DFT results

With DFT-LDA, we obtain for the rutile vanadium dioxide(100) surface (P4₂/mnm, No. 136) (9.1 Å film) (remark: doubtful) a mean density of states in a window of roughly ±0.2 eV centred on EF of 0.678 states/eV per atom.
With DFT-LDA, we obtain for CoPtSi4 (P4/mmm) a mean density of states in a window of roughly ±0.2 eV centred on EF of 0.207 states/eV per atom.
With r²SCAN, we obtain for the (0001) surface of hcp La (P63/mmc) (8.9 Å film) a mean density of states in a window of roughly ±0.2 eV centred on EF of 2.170 states/eV per atom.
With GGA-PBEsol, we obtain for orthorhombic PtNiSi₂ (Pmc2₁, No. 26) a mean density of states in a window of roughly ±0.2 eV centred on EF of 0.247 states/eV per atom.
With r²SCAN, we obtain for the cubic NiAsSe(001) surface (P2₁3, No. 198) (8.8 Å film) a mean density of states in a window of roughly ±0.2 eV centred on EF of 0.468 states/eV per atom.
Calculations on the orthorhombic Mn₂Fe₃(010) surface (Fmmm, No. 69) (7.8 Å film) with GGA-PBEsol yield a mean density of states in a window of roughly ±0.2 eV centred on EF of 1.390 states/eV per atom, a near-EF spin polarization of 27.06 % and a largest local magnetic moment (spin contribution) of 2.431 μ_B.
Calculations on a (010) film of titanium monosilicide (TiSi) (about 8 Å thick, with Hf for the outermost Ti) with GGA-PBEsol yield a mean density of states in a window of roughly ±0.2 eV centred on EF of 0.654 states/eV per atom.
Calculations on AuCu3-type LaPd₃ with GGA-PBEsol yield a mean density of states in a window of roughly ±0.2 eV centred on EF of 0.250 states/eV per atom and a Fermi-surface average of vF of 7.313 10⁵ m/s.
With PBE+rVV10L, we obtain for the rhombohedral AuAg(112̄0) surface (R3̄m, No. 166) (4.4 Å film) (remark: doubtful) a mean density of states in a window of roughly ±0.2 eV centred on EF of 0.298 states/eV per atom.
Calculations on L10 NiZn (P4/mmm, No. 123) with GGA-PBE yield a mean density of states in a window of roughly ±0.2 eV centred on EF of 0.310 states/eV per atom and a Fermi-surface average of vF of 7.283 10⁵ m/s.
With DFT-LDA, we obtain for a sheet of monoclinic VSnSe₄ (P2/m, No. 10) (1 layer) a mean density of states in a window of roughly ±0.2 eV centred on EF of 0.492 states/eV per atom, a near-EF spin polarization of 43.69 % and a largest local magnetic moment (spin contribution) of 0.904 μ_B.
Calculations on a (010) film of FeTe2 (about 9 Å thick, with S for the outermost Te) with GGA-PBEsol yield a mean density of states in a window of roughly ±0.2 eV centred on EF of 0.678 states/eV per atom, a near-EF spin polarization of -7.65 % and a largest local magnetic moment (spin contribution) of 0.252 μ_B.
With r²SCAN, we obtain for monoclinic NbMoS₄ (Cm, No. 8) a mean density of states in a window of roughly ±0.2 eV centred on EF of 0.451 states/eV per atom.
Calculations on the orthorhombic CoPdAs(001) surface (Pnma, No. 62) (10.4 Å film) with GGA-PBE (remark: doubtful) yield a mean density of states in a window of roughly ±0.2 eV centred on EF of 0.607 states/eV per atom.
Calculations on the (10-10) surface of MnNiTe2 (P-3m1) (7.0 Å film) with WC yield a mean density of states in a window of roughly ±0.2 eV centred on EF of 0.646 states/eV per atom, a near-EF spin polarization of 19.42 % and a largest local magnetic moment (spin contribution) of 3.979 μ_B.
With GGA-PBE, we obtain for the (100) surface of RuIrCo (Imm2) (6.7 Å film) a mean density of states in a window of roughly ±0.2 eV centred on EF of 1.410 states/eV per atom, a near-EF spin polarization of -3.99 % and a largest local magnetic moment (spin contribution) of 1.653 μ_B.
With PW91, we obtain for the tetragonal CaMnCoP₂(100) surface (I4̄m2, No. 119) (3.8 Å film) (remark: doubtful) a mean density of states in a window of roughly ±0.2 eV centred on EF of 1.198 states/eV per atom.
Calculations on rhombohedral FeCo₆ (R3̄m, No. 166) with GGA-PBEsol yield a mean density of states in a window of roughly ±0.2 eV centred on EF of 1.118 states/eV per atom, a near-EF spin polarization of -60.36 % and a largest local magnetic moment (spin contribution) of 2.254 μ_B.
With PW91, we obtain for a (001) film of tungsten disilicide (WSi₂) (about 12 Å thick, with Ge for the outermost Si) a mean density of states in a window of roughly ±0.2 eV centred on EF of 0.654 states/eV per atom.
Calculations on the epsilon-dititanium nitride(001) surface (P4₂/mnm, No. 136) (9.1 Å film) with r²SCAN yield a mean density of states in a window of roughly ±0.2 eV centred on EF of 0.826 states/eV per atom.
Calculations on the orthorhombic W₂MoSi₆(100) surface (Fmmm, No. 69) (9.1 Å film) with GGA-PBEsol yield a mean density of states in a window of roughly ±0.2 eV centred on EF of 0.490 states/eV per atom.
With GGA-PBEsol, we obtain for the orthorhombic Nb₃CN₂(010) surface (Amm2, No. 38) (4.6 Å film) a mean density of states in a window of roughly ±0.2 eV centred on EF of 1.129 states/eV per atom.
Calculations on a (001) film of VNi₂ (about 8 Å thick, with Pt for the outermost Ni) with DFT-LDA yield a mean density of states in a window of roughly ±0.2 eV centred on EF of 1.071 states/eV per atom.
Calculations on the hR3-calcium disilicide(101̄1) surface (19.4 Å film) with revPBE yield a mean density of states in a window of roughly ±0.2 eV centred on EF of 0.355 states/eV per atom.
With PW91, we obtain for a (001) film of niobium (Nb) (about 10 Å thick, with Ta for the outermost Nb) a mean density of states in a window of roughly ±0.2 eV centred on EF of 0.881 states/eV per atom.
Calculations on the (110) surface of TaWO4 (I41md) (4.9 Å film) with GGA-PBEsol yield a mean density of states in a window of roughly ±0.2 eV centred on EF of 0.372 states/eV per atom.
Calculations on a (100) film of MgPb (about 11 Å thick (on the ordered crystal's own axes), with Li for the outermost Mg) with GGA-PBEsol yield a mean density of states in a window of roughly ±0.2 eV centred on EF of 0.524 states/eV per atom.
Calculations on the monoclinic Ag₂In₅(100) surface (C2/m, No. 12) (10.0 Å film) with GGA-PBE (remark: doubtful: the cells may differ in a second way, such as a distortion that only some of them made, so their differences needn't come from the stated change) yield a mean density of states in a window of roughly ±0.2 eV centred on EF of 0.431 states/eV per atom.
Calculations on the orthorhombic ordered NiGe₀.₅Si₀.₅(010) surface (Pmc2₁, No. 26) (11.2 Å film) with GGA-PBE yield a mean density of states in a window of roughly ±0.2 eV centred on EF of 0.503 states/eV per atom.
Calculations on rock-salt lanthanum monotelluride with GGA-PBE yield a mean density of states in a window of roughly ±0.2 eV centred on EF of 0.708 states/eV per atom and a Fermi-surface average of vF of 6.236 10⁵ m/s.
With GGA-PBEsol, we obtain for the monoclinic Os₄Cd₃Si₃(100) surface (C2/m, No. 12) (7.0 Å film) a mean density of states in a window of roughly ±0.2 eV centred on EF of 0.909 states/eV per atom.
Calculations on the orthorhombic ordered MoGe₀.₅Si₁.₅(010) surface (Amm2, No. 38) (9.1 Å film) with GGA-PBE yield a mean density of states in a window of roughly ±0.2 eV centred on EF of 0.470 states/eV per atom.